compound; system; functional; remark; transition level below conduction band (+1/-1) [eV]
chlorine substituting for oxygen in amorphous InGaZnO₄; at an O site originally bonded to Zn at 1.97 Å, Ga at 2.01 Å, In at 2.11 Å, In at 2.54 Å; HSE06; "a learned potential made the glass; not checked against measurements; one site in one model; includes a lasting rearrangement of the glass"; -0.81